DFT results

PBEsol predicts that Ga3Al3P4As2 (Pmm2) (uniaxial [010] strain of -1%) has a strain energy of 0.825 meV/atom and a uniaxial stress (tension positive) of -1.236 GPa.
PBE predicts that w-BN (uniaxial [11-20] strain of +1.5%) has a calculated bandgap of 5.44 eV. Experiment gives unstrained BN (hexagonal, P63/mmc) a band gap of 6.0 eV.
PBE predicts that BaSrTi2O6 (Fm-3m) (+3% equibiaxial strain in (001)) has a strain energy of 20.85 meV/atom and an avg. in-plane stress (+ = tension) of 8.429 GPa.
PBEsol predicts that Zr4CN3 (R-3m) (+1.2% biaxial strain in the (0001) plane) has an out-of-plane strain normal to (0001) of -0.872 %.
GLLB-SC gives SnGe2Si3N8 (C2/m) an electron effective mass m* of 0.36 m_0.
LDA gives Li2TaSbO6 (R3) (remark: doubtful: it includes the strain energy of another functional's geometry) a heat of formation of -2.51 eV per atom.
PBE gives SrCeO3 (P3m1) a C13 of 62.06 GPa, a C33 of 119.2 GPa, a C44 of 49.57 GPa, a Poisson's ratio (Hill) of 0.382, a longitudinal wave speed c_L in a polycrystal of 4.803 km s⁻¹ and a transverse acoustic velocity v_T in polycrystalline form of 2.098 km s⁻¹.
r2SCAN+rVV10 gives TaNbN2 (P-6m2) (P = 3 GPa) a mean atomic volume of 10.6 Å³/atom.
LDA gives HfZrTiS6 (P3m1) (remark: doubtful: it includes the strain energy of another functional's geometry) a heat of formation of -1.60 eV per atom.
r2SCAN gives GdYO3 (P3m1) a net magnetization of 1.40 μB per atom.
PET-OMAD-S (machine-learned potential) gives TaPbGe2 (P-4m2) (remark: without LO-TO splitting) a top zone-centre optical mode of 264 1/cm.
PET-MAD-S 1.6 (machine-learned potential) gives Ta3VO10 (P-4) a bulk elastic modulus of 59 GPa.